Crystal & System & Functional & Remark & Result \\
\hline
formation of cyclo[CCH₂CH₂CH(O)CHCH₂CH₂CH]* and H* from cyclo[CH(O)CH₂CH₂CHCHCH₂CH₂CH]* on the Ru(0001) facet & - & harmonic transition-state theory on RPBE//rev-vdW-DF2 & - & log10 of the forward rate constant in s⁻¹ (200 °C) 11.9; log10 of the forward rate constant in s⁻¹ (300 °C) 12.1; log10 of the forward rate constant in s⁻¹ (400 °C) 12.3; log10 of the backward rate constant in s⁻¹ (300 °C, per site at unit coverages) 7.9 \\
single Ir adatom on Ir(111) with a 3:1 Ir:Pb mixed surface layer & - & RPBE & not checked against measurements; the adatom is metastable, as it's lower once it enters or rearranges the surface; it may sink or react before it hops; the added element's arrangement is assumed & barrier for exchange with a surface atom 0.585 eV \\
amorphous In-Zn oxide (In:Zn = 1:3) & Zn atom (bonded to 3 O at 1.91 to 1.95 Å), defect-free, quenched sample 3 & HSE06 on r2SCAN geometries & such values missed their lab check; a learned potential made the glass & quadrupole coupling C_Q of ⁶⁷Zn 46.3 MHz \\
clean Cu(100) & ordered monolayer of the phosphonic acid C12H27O3P (R-PO(OH)2 → RPO3H* + ½ H2, R = dodecyl), molecules packed at 5.26 per nm², 2 to a cell & rev-vdW-DF2 & not checked against measurements & work function of the uncoated surface 4.81 eV \\
Ta(NtBu)(NEt2)3 adsorbed on Si(111), with one H on each top Si atom & coverage 0.65 per nm², intact & r2SCAN+rVV10 & not checked against measurements & adsorption energy (negative if bound) -0.72 eV \\
gas-phase dissociative ionization e⁻ + ZrCpH → ZrCp + H⁺ + 2 e⁻ & - & CCSD(T)//ωB97X-D3(BJ) & not checked against measurements; a ground state's spin is unsure & thermochemical threshold energy at 0 K 16.87 eV \\
the gas-phase ion-pair formation e⁻ + InH2(OEt) → InH(OEt)⁺ + H⁻ + e⁻ & - & ωB97M-V//ωB97X-D3(BJ) & not checked against measurements & thermochemical threshold energy at 0 K 8.98 eV \\
the gas-phase protolysis Si(CH3)3(N(CH3)2) + HCOOH → Si(CH3)3(OCHO) + HN(CH3)2 & - & ωB97X-D3(BJ) & - & Si-O distance (new bond in the first product) 1.72 Å; Si-O Mayer bond order (new bond in the first product) 0.98; Hirshfeld charge on the Si in the first product 0.45 e; H-N distance (new bond in the second product) 1.01 Å; H-N Mayer bond order (new bond in the second product) 0.98 \\
gaseous ZrF4(OMe2) & name: (dimethyl ether)tetrafluorozirconium & ωB97M-V//ωB97X-D3(BJ) & - & O 2p share of the orbital emptied by vertical ionization 64 %; H 1s share of the orbital emptied by vertical ionization 21 %; C 2p share of the orbital emptied by vertical ionization 10 %; root-mean-square radius of the orbital emptied by vertical ionization 1.5 Å \\
gas-phase ion-pair formation e⁻ + Al(C5Me5)Me → AlMe⁺ + C5Me5⁻ + e⁻ & - & r2SCAN-D4//ωB97X-D3(BJ) & not checked against measurements & thermochemical threshold energy at 0 K 8.43 eV \\
dehydrated a-SiO₂ surface carrying free OH groups (1.4 per nm²) alongside strained, exposed Si atoms & Cl atom (bonded to Si of the surface) of reacted AlCl3 (split into AlCl2 (on O) and Cl (on Si)), coverage = 0.69/nm2 & r2SCAN ΔSCF on r2SCAN+rVV10 geometries & not checked against measurements; one small patch, and a learned potential made the glass; the surface is metastable, as it has a lower form; other products may be lower & core-level Cl 2p3/2 binding-energy shift (relative to Cl bonded to Al in gaseous AlCl3) -0.67 eV; initial-state part of the Cl 2p3/2 shift (relative to Cl bonded to Al in gaseous AlCl3) 0.13 eV; final-state (screening) part of the Cl 2p3/2 shift (relative to Cl bonded to Al in gaseous AlCl3) -0.80 eV \\
vacuum-separated HfO₂ (1̄11) slab containing 5 cation layers and constructed from the monoclinic structure (space group P21/c) & 6 H₂O adsorbed on each surface per 44 Å² cell & r2SCAN+rVV10 & not checked against measurements; some molecules are loosely bound and turn easily; sensitive to the arrangement of H; the k-mesh can miss a band edge & electron affinity (from the bulk band edge, mean of both faces) 1.17 eV \\